Simulation summary

Calculations on H_i near the Si3N4/GaN interface, both polar faces of GaN (in a-Si3N4, 0.9 Å from the Si3N4/GaN(000-1) interface (N face, interface 2), bound to 1 N for q = +1 and 1 Si for q = -1) with DFT (r2SCAN) (remark: one site in one model; shallow levels aren't counted) yield a stable charge state across the GaN band gap of 1 e. With DFT (r2SCAN), we obtain for H_i near the SiO2/GaN interface, both polar faces of GaN (2.2 Å into GaN from interface 2, N face (000-1) of GaN against SiO2, bonded to 1 N at charge +1 and to 3 Ga at charge -1) (remark: one site in one model; shallow levels aren't counted) a stable charge state across the GaN band gap of 1 e.